Calculated properties

Formula; Space group; Theory; Computed band gap [eV]; measured
beta-germanium(IV) selenide; -; HSE06+D3; 2.4; band gap = 2.5 eV (crystalline)
AgPN₂; I4̄2d, no. 122; HSE06; 3.4; -
gadolinite-(Y) (Y₂Be₂FeSi₂O₁₀); -; HSE06; 4.1; -
RbLaSiS₄; Pnma, no. 62; HSE06; 3.7; -
Hf₂ZrN₄; Pnma, no. 62; r²SCAN; 0.1; -
K₄ZnAs₂; R3̄m, no. 166; HSE06+D3; 1.5; -
CuGePS; Pca2₁, no. 29; HSE06; 1.4; -
Ba₃SnN; Imma, no. 74; HSE06; 0.0; -
ScGeSe; P4/nmm, no. 129; HSE06; 0.0; -
Cu₂CdSiTe₂S₂; C2, no. 5; HSE06; 1.6; -
Hf5N4; R-3m; HSE06; 0.0; -
La₃Al₅O₁₂; Ia3̄d, no. 230; HSE06; 5.2; -
Ca₇HgTa₃₂O₈₈; P312, no. 149; HSE06; 4.4; -
Tl₃WO₇; Cmcm, no. 63; r²SCAN; 0.0; -
HgS₂O₇; P1̄, no. 2; HSE06; 4.5; -
ordered Sc₀.₅Al₀.₅N; Pmc2₁, no. 26; HSE06; 4.3; -